Calculated properties

| crystal | space group | system | method | remark | result |
|---|---|---|---|---|---|
| KMg3CdP3 | Pmm2 | - | HSE06 | doubtful | directional harmonic mean hole mass ⟨1/mh*⟩⁻¹ 0.592 m0 |
| La2NiVO6 | R-3 | - | HSEsol | not the ground state | largest single-site spin moment (m_max) 1.717 μ_B |
| Cd2Hg2STe3 | P3m1 | (0001) plane strained biaxially by +1%, remaining dimensions unchanged | r2SCAN+D4+SOC | - | E_strain 1.971 meV/atom; average in-plane normal stress (+ tensile, − compressive) 0.954 GPa |
| Co4Pd | R-3m | - | PBEsol | - | volumetric mass density 9.941 g/cc; mean NN distance 2.441 Å; a-axis length 2.542 Å; lattice parameter c 30.63 Å; avg. NN distance at the Pd site (12 neighbors) 2.589 Å |
| RbKCdTe | F-43m | - | HSE06 | - | min. optical phonon freq. at Γ (imag. as negative) 40.37 cm⁻¹ |
| C2H2N2S | Pnma | pressurized to 2 GPa | HSE06+D3(BJ) | - | theoretical electronic band gap 3.15 eV |
| In3GaP2As2 | Cmm2 | - | PBEsol | - | heat of formation -0.22 eV atom⁻¹ |
| NiCu2 | Cmcm | - | r2SCAN-L | - | electronic density of states near the Fermi level (within about 0.2 eV) 0.496 states/eV per atom |
| LiLuNiGe | F-43m | - | LDA | - | electron band mass 0.58 m0 |
| AuAgCu2In | R3m | - | MACE-MPA-0 (machine-learned potential) | - | elastic modulus C44 21.08 GPa; Voigt-Reuss-Hill Poisson ratio ν_VRH 0.420; isotropic aggregate VP 3.084 km/s; aggregate shear-wave velocity VS 1.146 km/s; θD from elastic constants 150.2 K |
| Ba2UCrO6 | Fm-3m | - | PET-OMat-S (machine-learned potential) | - | isotropic aggregate VP 5.584 km/s; aggregate shear-wave velocity VS 3.178 km/s; θD from elastic constants 427.4 K |
| TiMnIrNi | P42/mmc | - | r2SCAN | - | elastic modulus C13 172.7 GPa; elastic modulus C33 286.8 GPa; elastic modulus C44 112.7 GPa; largest single-site spin moment (m_max) 3.716 μ_B; Voigt-Reuss-Hill Poisson ratio ν_VRH 0.307; isotropic aggregate VP 5.373 km/s |
| La2HfSn2 | Immm | - | HSE06 | - | heat of formation -0.65 eV atom⁻¹ |
| SrInAlF6 | P312 | - | rMS-RPBEl | - | heat of formation -3.05 eV atom⁻¹ |
| GeScGaTe4 | - | sheet | r2SCAN | - | heat of formation -0.55 eV atom⁻¹ |
| Y3As4 | I-43d | - | PBEsol | - | heat of formation -1.15 eV atom⁻¹ |